- monoclinic As1 Fe2 Ge1 in P21/c: DFT (r2SCAN) rigidity modulus 78 GPa, Young's modulus 192 GPa
- trigonal CuBe2AlO4 (copper beryllium aluminum oxide) in P-3m1: r2SCAN+U rigidity modulus 114 GPa, Young's modulus 289 GPa
- tetragonal intermetallic NaY2Au4 in I4/mmm: DFT (r2SCAN) rigidity modulus 25 GPa, Young's modulus 61 GPa
- hexagonal TiRe5N3 (titanium rhenium nitride) in P63mc: DFT (r2SCAN) rigidity modulus 241 GPa, Young's modulus 599 GPa
- orthorhombic KMnO2 (potassium manganese oxide) in Cmcm: r2SCAN+U rigidity modulus 20 GPa, Young's modulus 51 GPa
- W9Re2N18 in P-62m: DFT (r2SCAN) rigidity modulus 186 GPa, Young's modulus 456 GPa
- orthorhombic Bi1 Cu2 S2 Sb1 Se2 in Pmn21: r2SCAN+D4 rigidity modulus 26 GPa, Young's modulus 66 GPa
- Y2Mg2Si2Te in P63/mmc: r2SCAN+rVV10 rigidity modulus 46 GPa, Young's modulus 112 GPa
- Zr2AlN MAX phase: DFT (r2SCAN) rigidity modulus 104 GPa, Young's modulus 254 GPa
- cubic Th3Pd20Ge6 (thorium palladium germanide) in Fm-3m: DFT (r2SCAN) rigidity modulus 32 GPa, Young's modulus 91 GPa
- tetragonal Hg3 S2 Se4 Zn3 in I-42d: r2SCAN+rVV10 rigidity modulus 21 GPa, Young's modulus 56 GPa
- triclinic Cl1 In23 Mo1 S47 Sc8 in P1: DFT (r2SCAN) rigidity modulus 30 GPa, Young's modulus 79 GPa
- tetragonal intermetallic Mn2RuSn in I-4m2: DFT (r2SCAN) rigidity modulus 71 GPa, Young's modulus 182 GPa
- monoclinic CaCoSi2 (calcium cobalt silicide) in P21/m: DFT (r2SCAN) rigidity modulus 69 GPa, Young's modulus 171 GPa
- tetragonal O1 Sb3 Y4 in I-42d: DFT (r2SCAN) rigidity modulus 29 GPa, Young's modulus 76 GPa
- cubic intermetallic Sc2CoRu in Fm-3m: DFT (r2SCAN) rigidity modulus 60 GPa, Young's modulus 154 GPa
- monoclinic PdTiF8 (palladium titanium fluoride) in C2: r2SCAN+rVV10 rigidity modulus 23 GPa, Young's modulus 58 GPa
- tetragonal Nb4CuGe3 (niobium copper germanide) in I4/mcm: DFT (r2SCAN) rigidity modulus 89 GPa, Young's modulus 230 GPa
- orthorhombic intermetallic LaGa6 in Cmcm: DFT (r2SCAN) rigidity modulus 36 GPa, Young's modulus 93 GPa
- orthorhombic Al1 C40 Si38 Ta1 in Pmm2: r2SCAN+rVV10 rigidity modulus 189 GPa, Young's modulus 444 GPa
- Sr6NbO8 in Fm-3m: DFT (r2SCAN) rigidity modulus 57 GPa, Young's modulus 142 GPa
- orthorhombic Ir5Be3Si2 (iridium beryllium silicide) in P212121: DFT (r2SCAN) rigidity modulus 111 GPa, Young's modulus 290 GPa
- Sr2Pd2Al in Fdd2: DFT (r2SCAN) rigidity modulus 24 GPa, Young's modulus 64 GPa
- rhombohedral Co6 Cs2 In13 Ni9 Sb4 in R-3m: r2SCAN+rVV10 rigidity modulus 34 GPa, Young's modulus 84 GPa